Simulation summary

Crystal  Space group  System  Theory  Remark  Result
gas-phase reaction Hf(CH3O)(MeCp)2(CH3) + cyclo[NHSiH2NHSiH2] → Hf(NHSiH2NHSiH2CH3)(CH3O)(MeCp)2  -  second reactant: a molecular model of a silazane ring of two Si; surface modeled: silicon nitride  ωB97M-V//ωB97X-D3(BJ)  -  Eckart tunneling correction factor for the highest transition state at 100 °C 1; Eckart tunneling correction factor for the highest transition state at 200 °C 1; Eckart tunneling correction factor for the highest transition state at 300 °C 1; Eckart tunneling correction factor for the highest transition state at 400 °C 1
amorphous In-Ga-Zn oxide (In:Ga:Zn = 5:1:6)  -  O atom (bonded to 4 In; 3.49 Å from the defect) at an O vacancy (charge +2; the missing O was bonded to 3 In and 1 Zn; nearest metals In at 2.4 Å, In at 2.5 Å, Zn at 2.7 Å, In at 2.9 Å and Zn at 3.1 Å)  HSE06 on r2SCAN geometries  such values missed their lab check; a learned potential made the glass  ¹⁷O quadrupolar coupling constant C_Q 2.41 MHz
PtAl  P2₁3, cubic  suspended (100)-oriented film, 1.71 nm in thickness,, 14 atomic layers, both surfaces Al/Pt-terminated and cut 0.92 Å above the next Al/Pt plane, T = 300 K, transport along the lower-conductivity in-plane <100> direction  PBEsol + non-self-consistent spin-orbit coupling on rescaled r2SCAN geometries  not checked against measurements  ballistic conductance per unit width at E − E_F = -0.2 eV 4.85 G₀/nm; ballistic conductance per unit width at E − E_F = -0.1 eV 4.24 G₀/nm; ballistic conductance per unit width at E − E_F = +0.1 eV 5.33 G₀/nm; ballistic conductance per unit width at E − E_F = +0.2 eV 6.10 G₀/nm
bare Mo(110)  -  O atom (in C4O4W; bonded to C, and to 2 Mo of the surface) of the adsorbed product of the step W(CO)5* → W(CO)4* + CO* (earlier: W(CO)6 dissociates at its bond to CO), coverage 0.89 per nm²  RPBE ΔSCF on r2SCAN+rVV10 geometries  its lab check passed, but had no case like this; the product may have lower forms  O 1s core-electron binding energy (CEBE) from E_F on a scale anchored to one measured line 531.27 eV
In-Ga-Zn oxide (amorphous, 2:1:3 metal atomic ratio)  -  O atom (neighbours Zn at 2.04 Å (which has 5 O), In at 2.07 Å (3 O), In at 2.18 Å (6 O), In at 2.27 Å (6 O); 2.77 Å from the defect) at an O vacancy (charge +1; the missing O was bonded to 1 In and 2 Zn; nearest metals In at 1.4 Å, Zn at 2.5 Å, Zn at 2.8 Å, In at 3.0 Å and Zn at 3.2 Å)  DFT-r2SCAN  a learned potential made the glass; this form is never the stable one in HSE06  spin-up minus spin-down s-electron count in the atomic PAW sphere 0.005 electrons; spin-up minus spin-down p occupancy of the atom's PAW sphere 0.077 electrons
aqueous conversion of [Sr(C4H4O6)(H2O)6] (dodecahedral, singlet, ligand bound by 2 carboxyl O, protonated at alcohol O ×2) to [Sr(C4H4O6)(H2O)6] (square antiprismatic, singlet, ligand bound by 2 carboxyl O, protonated at alcohol O ×2)  -  ligand, in any protonation state: L-tartrate  ωB97M-V/SMD//B3LYP-D4 with 12 explicit outer waters and a learned potential's vibrations  not checked against measurements; unsure by about 10 kJ/mol  standard free energy change ΔG° at 25 °C 2.0 kJ/mol
monoclinic hafnia  -  Na dopant on a Hf site, spin magnetic moments of 1 and 0 μB in charge states 0 and -1, respectively, metastable in charge state -1  DFT-HSE06  one vibration describes it poorly; such values missed their lab check  Huang–Rhys factor in charge state 0, starting from the geometry of charge state -1 62; effective vibrational quantum ħΩ at charge 0 along the generalized coordinate Q between charge states 0 and -1 19 meV; Huang–Rhys factor in charge state -1, starting from the geometry of charge state 0 49; effective vibrational quantum ħΩ at charge -1 along the generalized coordinate Q between charge states 0 and -1 32 meV; PL FWHM (0 K, electron capture, initial charge 0) 0.47 eV
a-In-Zn-O (cation ratio In:Zn = 2:1)  -  O atom (neighbours Zn at 1.93 Å (which has 4 O), In at 2.10 Å (5 O), In at 2.11 Å (4 O); 2.45 Å from the defect) at interstitial H (charge -1; as H on metal; nearest metals Zn at 1.7 Å, In at 2.0 Å, Zn at 2.7 Å, In at 2.8 Å and In at 3.2 Å)  r2SCAN ΔSCF  not checked against measurements; a learned potential made the glass; usually not the lowest form at this charge; without the cell's charged background, about 0.2 eV higher per unit of positive charge  O 1s core-level shift (CLS) from the mean O binding energy in the pristine film -0.37 eV
the reaction AlH3(N(CH3)3)* → AlH3* + N(CH3)3* on W(110)  -  -  optB88-vdW//rev-vdW-DF2  the same calculation in rev-vdW-DF2 missed its lab check; the barrier may be too low, as DFT didn't follow the whole path; it probably has a faster way to split  reaction barrier measured from the adsorbed reactant 1.43 eV; E_TS − E(gas-phase reactant) -2.25 eV
Cu(100) with 1.0 H/nm² on the terrace  -  etch step *Cu + *H → CuH(g) (the Cu is an adatom, and takes H from the terrace), 1.01 nm² slab cell  transition-state theory on r2SCAN+rVV10  not checked against measurements; a higher saddle may lie on the way; the products lie above the transition state  log10 of the barrier-crossing rate constant in s⁻¹ at 25 °C 9.1; log10 of the barrier-crossing rate constant in s⁻¹ at 250 °C 10.8; log10 of the barrier-crossing rate constant in s⁻¹ at 600 °C 11.7
SiMe3(OMe) adsorbed on Ru(0001), with a quarter layer of O in hcp hollows (2×2)  -  not dissociated, surface concentration 0.99E14 cm-2  r2SCAN+rVV10  -  deformation energy of the surface 0.08 eV; adsorbate preparation energy 0.09 eV; E_int between the deformed adsorbate and surface -1.14 eV; nonlocal correlation contribution to the adsorption energy (dispersion) -0.61 eV
monoclinic zirconium dioxide  -  La dopant on a Zr site, charge +2, spin 3/2, about C1 symmetry, nucleus: O with 2 Zr at 2.06 to 2.24 Å, 1 O at 2.31 Å and 1 La at 2.37 Å, 6.0 Å from the atom with the most spin, mean of 2 alike  PBEsol on HSE06 geometries  a lower, rearranged state exists  ¹⁷O isotropic hyperfine coupling constant -12.4 MHz; b(¹⁷O) in A∥ = a + 2b -21.8 MHz; ¹⁷O nuclear quadrupole coupling e²Qq/h -6.63 MHz; atomic spin population (Voronoi partitioning) 0.422 electrons
bare tungsten(110) versus amorphous TiO₂, OH coverage 4.1 nm⁻²  -  initial uptake of tetrakis(dimethylamido)hafnium after the inhibitor trimethoxy(propyl)silane (100 Pa; a full layer wherever it stays), precursor partial pressure 10 Pa  transition-state theory on rev-vdW-DF2//r2SCAN+rVV10 (no better than guessing on published processes)  this method missed its lab check on sticking probabilities; first steps on ideal surfaces, not a film's selectivity; one patch of a glass that a learned potential made; this approach missed its lab check on selectivity; uptake on TiO2 is rough  lg of the substrate-to-substrate uptake rate ratio, W(110) divided by TiO₂, T = 150 °C -8.9
Pd on W's site in amorphous WN  -  mean over sites  RPBE on r2SCAN geometries  not checked against measurements; a learned potential made the glass; some hops differ from the host atom's; only 2 sites gave a value; sites were chosen for an easy hop of the host's atom  vacancy-hop activation energy relative to W self-diffusion (migration barrier difference minus binding energy) -0.99 eV
gas-phase dissociative ionization e⁻ + (SiMe2OMe)2O → CH3Si(O)(CH3)OSi(CH3)2OCH3⁺ (rearranged) + CH3 + 2 e⁻  -  parent molecule: 1,3-dimethoxytetramethyldisiloxane  PBE0-D3(BJ)//ωB97X-D3(BJ)  not checked against measurements  thermochemical reaction threshold ΔE(0 K) 8.70 eV
tetragonal PTO  P4mm, tetragonal  interstitial C atom  DFT-HSE06  -  shortest C–O bond length, q = +4 1.27 Å; shortest C–O bond length, q = 0 1.26 Å; shortest C–O bond length, q = -1 1.33 Å; shortest C–O bond length, q = -2 1.41 Å
Al₀.₈₃Sc₀.₁₇N (wurtzite), In content 4.17% of cation sites  -  zero external stress, single Al₃₈Sc₈In₂N₄₈ SQS cell, concerted ferroelectric switching via layered hexagonal geometry  DFT-r2SCAN  not checked against measurements  barrier height for polarization switching 187.3 meV per formula unit; energy of the polarization-reversed state with respect to the starting state, for a fixed dopant arrangement 0.8 meV per formula unit; half of the polarisation reversal 2P_s along the c-axis 123.6 μC/cm2
rock-salt MgO with 2 Sr for Mg in 16 formula units  -  one quasi-random cell, stress-free  DFT (LDA)  not checked against measurements  energy relative to 0.875 rock-salt MgO + 0.125 rock-salt SrO 241.1 meV per formula unit
wurtzite GaN  P63mc  S on N's site next to interstitial N, charge 0, atom: Ga with 3 N at 1.91 to 1.92 Å and 1 S at 2.16 Å, 2.2 Å from the defect  DFT-r2SCAN  -  ground-state Bader charge of Ga 1.53 e; change in Ga Bader charge relative to the perfect crystal -0.08 e
4H-silicon carbide  -  Mo dopant on a Si site, most favourable atomic arrangement for each defect charge  DFT-r2SCAN  not checked against measurements  relaxation volume of the defect with charge 0 7.6 Å^3; slope of the defect formation energy versus biaxial strain in the (001) plane (tensile positive) for charge state 0 -230 meV/%; strain derivative of the defect formation energy under uniaxial tension along [100], charge state 0 -92 meV/%
gas-phase reaction Hf(CH3)2Cp2 + cyclo[CH2SiH2CH2SiH2] → Hf(CH2SiH2CH2SiH2(cyclo[CHCHCHCHCH]))(CH3)2Cp  -  second reactant: a molecular model of a carbosilane ring of two Si; surface modeled: a low-k organosilicate  r2SCAN-D4//ωB97X-D3(BJ)  not checked against measurements  enthalpy of reaction at 298 K 70.9 kJ/mol
In-Ga-Zn oxide (amorphous, 1:1:4 metal atomic ratio)  -  O vacancy (charge +1; the missing O was bonded to 2 In and 2 Zn; nearest metals In at 1.7 Å, Zn at 2.0 Å, Zn at 2.3 Å, Ga at 3.0 Å and In at 3.1 Å)  DFT-r2SCAN  not checked against measurements; a learned potential made the glass; this form is never the stable one in HSE06  standard deviation of the full EPR spectrum due to In, Ga and H hyperfine splittings 239.6 mT; root-mean-square width of the entire electron spin resonance spectrum arising from indium, gallium and hydrogen hyperfine interactions (neglecting the nucleus that broadens it most) 10.0 mT; unpaired-spin participation ratio relative to the cell size (about 160 atoms) 0.071
the reaction CH3CO* → CH3C* + O* on Rh(111)  -  -  r2SCAN+rVV10//rev-vdW-DF2  the same calculation in rev-vdW-DF2 missed its lab check; the slab's lower magnetic state isn't used  reaction barrier measured from the adsorbed reactant 1.33 eV
In-Ga-Zn oxide (amorphous, 1:1:2 metal atomic ratio)  -  In atom (neighbours O at 2.09, 2.16, 2.19, 2.25, 2.27 and 2.29 Å; nearest metal Zn at 3.01 Å; 4.41 Å from the defect) at an O vacancy (charge +1; the missing O was bonded to 1 Ga and 3 Zn; nearest metals Ga at 1.8 Å, Zn at 2.1 Å, Zn at 2.2 Å, Zn at 2.2 Å and In at 2.9 Å)  DFT-r2SCAN  a learned potential made the glass; it may ionize in a larger cell; this form is never the stable one in HSE06  spin-up minus spin-down s-electron count in the atomic PAW sphere 0.003 electrons; spin-up minus spin-down p occupancy of the atom's PAW sphere 0.001 electrons; atomic d spin population ρ_d within the PAW radius 0.000 electrons
near-interface V_N in a SiO₂/Si₃N₄ stack  -  3.6 Å from interface 2 in a-Si₃N₄, coordinated by 3 Si  TASK  one site in one model; not converged with the cell's size; the same calculation in HSE06 missed its lab check  (+1/0) charge transition level above the VBM of amorphous Si₃N₄ 1.15 eV
water-solvated [Cu(SO₃)(H₂O)₃] complex  -  square pyramidal, doublet, ligand bound by 2 O; ligand, in any protonation state: sulfite  B3LYP-D4/C-PCM with no outer waters  -  d(O–H) of the most positively charged hydrogen 0.972 Å; zero-point energy (ZPE) 221.3 kJ/mol; CN_Cu 5
alpha-quartz SiO2  P3221  Ga on Si's site next to Ge on Si's site, charge -1  DFT-r2SCAN  such values missed their lab check  initial-state Si 2p BE shift vs. pristine bulk (one atom, 4.1 Å from defect center) -1.28 eV; initial-state O 1s BE shift vs. pristine bulk (one atom, 4.4 Å from defect center) -0.85 eV; initial-state Si 2p BE shift vs. pristine bulk (one atom, 4.5 Å from defect center) -0.70 eV
amorphous In-Ga-Zn oxide (In:Ga:Zn = 1:2:1)  -  H atom (of a hydroxyl; nearest O at 0.971 and 2.24 Å; its O has Ga at 1.90 Å (which has 4 O), Ga at 1.97 Å (5 O)) at interstitial H (charge +1; as a hydroxyl; nearest metals Ga at 2.4 Å, Ga at 2.4 Å, Zn at 2.4 Å, Ga at 2.7 Å and Zn at 2.8 Å)  LAK on r2SCAN geometries  such values missed their lab check, which had only other elements; a learned potential made the glass  nuclear quadrupole coupling constant C_Q of ²H 0.278 MHz; electric field gradient asymmetry parameter 0.06
bare TiSi₂(001) in the C54 phase  -  tetrakis(dimethylamido)hafnium adsorbed on a full inhibitor layer of acetylacetone (enol) (bound by Hacac → C5H7O2* + H*; 2.6 per nm²), less one molecule per cell,, 1.57 nm² slab cell, gas phase at 10 Pa  transition-state theory on r2SCAN+rVV10  not checked against measurements; the slab has a lower form; with estimated vibrations  log10 θ_eq of the intact molecule at 250 °C, neglecting reactions 0.0
Ta2N  P-3m1  randomly placed S atoms on N sites, 3.0 per 100 lattice sites, or 9% of the N sites  DFT-PBEsol  -  typical S–S NN distance 4.66 Å; typical nearest-neighbor distance from S to N 3.11 Å; typical nearest-neighbor distance from S to Ta 2.34 Å; typical N–N NN distance 3.07 Å; typical nearest-neighbor distance from N to Ta 2.16 Å; typical Ta–Ta NN distance 2.95 Å
gaseous TiCpF3  -  name: (cyclopentadienyl)trifluorotitanium  ωB97M-V without VV10//ωB97X-D3(BJ)  not checked against measurements  α_iso (static, electronic) 12.4 Å^3
pseudomorphic W on Fe(100)  -  -  rev-vdW-DF2  the same calculation in r2SCAN+rVV10 missed its lab check on wetting  film growth energy per atom for ML 1 with unstrained bulk metal as the reference (negative sign = wetting) 0.63 eV; film growth energy per atom for monolayer 2, referenced to the relaxed bulk metal 0.36 eV; film growth energy per atom for monolayer 3, referenced to the relaxed bulk metal 0.49 eV; Δγ = (E_ML/sub − E_sub − N E_bulk)/A 1.27 J/m2; −E_ads per atom for the first monolayer, relative to free atoms (positive = bound) 8.10 eV; first-monolayer subsurface energy relative to the surface overlayer, per atom (negative if burial is favoured) -0.21 eV